{"formula": "PuCa2RbCl8", "sg": "P2/m, #10", "xc": "HSE06", "theoretical smallest direct band-gap energy Eg,dir [eV]": 3.64}
{"formula": "PuScCl6", "sg": "C2/m, #12", "xc": "r2SCAN+rVV10", "effective density of states for holes at T = 300 K [cm^-3]": 2.2e+21, "splitting between the top valence band and the next same-spin band [eV]": 0.13, "energy offset to the valence-band maximum of the other spin channel [eV]": 2.14}
{"formula": "AgTaO5Se", "sg": "Pbcm, #57", "xc": "r2SCAN", "44 component of the elastic stiffness tensor in Voigt notation [GPa]": 49.2, "55 component of the elastic stiffness tensor in Voigt notation [GPa]": 36.4, "66 component of the elastic stiffness tensor in Voigt notation [GPa]": 15.8}
{"formula": "Pt5Co", "sg": "C2/m, #12", "xc": "r2SCAN", "Js [T]": 0.49, "spin polarization at the Fermi level [%]": -28}
{"formula": "In2ZnPd8", "sg": "C2/m, #12", "xc": "r2SCAN", "product of resistivity and electron mean free path along the least favourable axis [×10⁻¹⁶ Ω m²]": 16.6}
{"formula": "RhTi4C2S", "sg": "P-6m2, #187", "xc": "r2SCAN", "position of the reflectivity dip [nm]": 440, "reflectance at the dip minimum [%]": 44}
{"formula": "Cr2MoV", "sg": "Fm-3m, #225", "xc": "r2SCAN", "real part of the dielectric constant at a wavelength of 633 nm": 20, "imaginary part of the dielectric constant at a wavelength of 633 nm": 33}
{"formula": "Rh4TiLa2As3", "sg": "P-4m2, #115", "xc": "r2SCAN", "mean Bader effective charge QB of La [e]": 1.53, "mean Bader effective charge QB of Ti [e]": 1.29, "mean Bader effective charge QB of Rh [e]": -0.71, "mean Bader effective charge QB of As [e]": -0.50}
{"formula": "Ag3SbTe4", "sg": "Pmn21", "xc": "r2SCAN+rVV10", "11 component of the elastic stiffness tensor in Voigt notation [GPa]": 57.8, "12 component of the elastic stiffness tensor in Voigt notation [GPa]": 35.5, "13 component of the elastic stiffness tensor in Voigt notation [GPa]": 29.6, "22 component of the elastic stiffness tensor in Voigt notation [GPa]": 55.5, "23 component of the elastic stiffness tensor in Voigt notation [GPa]": 31.3, "33 component of the elastic stiffness tensor in Voigt notation [GPa]": 72.6}
{"formula": "BaV3B4O12", "sg": "P1, #1", "xc": "r2SCAN+U", "effective density of states for holes at T = 300 K [cm^-3]": 7.2e+20, "splitting between the top valence band and the next same-spin band [eV]": 0.02, "energy offset to the valence-band maximum of the other spin channel [eV]": 1.48}
{"formula": "TlVO2(SO4)·3H2O", "sg": "P21", "xc": "r2SCAN", "compression modulus [GPa]": 37}
{"formula": "Au3Ca4Si", "sg": "Pmm2, #25", "xc": "r2SCAN", "11 component of the elastic stiffness tensor in Voigt notation [GPa]": 51.4, "12 component of the elastic stiffness tensor in Voigt notation [GPa]": 44.1, "13 component of the elastic stiffness tensor in Voigt notation [GPa]": 40.1, "22 component of the elastic stiffness tensor in Voigt notation [GPa]": 91.8, "23 component of the elastic stiffness tensor in Voigt notation [GPa]": 40.7, "33 component of the elastic stiffness tensor in Voigt notation [GPa]": 88.9}
{"formula": "AgSc2La", "sg": "P4/mmm, #123", "xc": "r2SCAN", "volume-normalised absorption cross-section of a small spherical particle in water over 400–700 nm [μm²/μm³]": 20, "volume-normalised absorption cross-section of a small spherical particle in water over 700–1350 nm [μm²/μm³]": 5.2}
{"formula": "Hg2CuBaF8", "sg": "P-1, #2", "xc": "r2SCAN shifted to the HSE06 gap", "long-wavelength refractive index": 1.64, "ε∞": 2.70, "RI at 589 nm": 1.67, "optical birefringence (λ → ∞)": 0.040, "birefringence at 589 nm": 0.047, "constringence": 39}
{"formula": "GaY2Ge", "sg": "P21/m, #11", "xc": "r2SCAN", "zz component of the Ga electric-field-gradient tensor in its principal axis system [×10²¹ V/m²]": -6.77, "EFG asymmetry parameter η at the Ga site": 0.69, "absolute value of eQV_zz/h at the gallium nucleus [MHz]": 28.0, "highest zero-field quadrupole resonance frequency of the Ga nuclei [MHz]": 15.1, "zz component of the Ge electric-field-gradient tensor in its principal axis system [×10²¹ V/m²]": -5.02, "EFG asymmetry parameter η at the Ge site": 0.22}
{"formula": "CuNi3Ca3", "sg": "Cmcm, #63", "xc": "r2SCAN", "Fermi-level density of states [per eV per atom]": 0.64}
{"formula": "TcP2O7", "sg": "P21, #4", "xc": "HSE06", "theoretical electronic band gap [eV]": 3.60}
{"formula": "IrFrGe", "sg": "P4/nmm, #129", "xc": "r2SCAN+rVV10", "formation enthalpy [eV/atom]": -0.29}
{"formula": "PtRhCoFe", "sg": "I-4m2, #119", "xc": "r2SCAN", "modulus of rigidity [GPa]": 90.6, "Young's modulus (Y) [GPa]": 238, "negative ratio of transverse to axial strain": 0.31, "theoretical density [g/cm³]": 12.8, "K [GPa]": 206, "universal anisotropy index (5G_V/GR + KV/KR − 6)": 1.7}
{"formula": "Ir5BaSi3", "sg": "Cmcm, #63", "xc": "r2SCAN", "L* (CIELAB colour)": 76, "CIELAB red-green coordinate a*": -1, "b* coordinate in CIELAB colour space": 3, "chroma in the CIE L*a*b* colour space": 3}
{"formula": "AlNi2Ti2Sb", "sg": "I-42d, #122", "xc": "r2SCAN", "valence-band hole effective mass within the ab plane [m_0]": 2.2, "hole effective mass along the c axis [m_0]": 2.5}
{"formula": "Os2OF8", "sg": "C2/m", "xc": "r2SCAN+rVV10", "SOC-corrected cohesive energy [eV/atom]": 4.23}
{"formula": "CaYCuAs2", "sg": "P63mc", "xc": "r2SCAN", "mean Bader effective charge QB of Ca [e]": 1.44, "mean Bader effective charge QB of Y [e]": 1.82, "mean Bader effective charge QB of Cu [e]": -0.12, "mean Bader effective charge QB of As [e]": -1.57}
{"formula": "Rb2Cu2NpTe4", "sg": "C2/m", "xc": "r2SCAN+rVV10", "me* [m_0]": 2.90}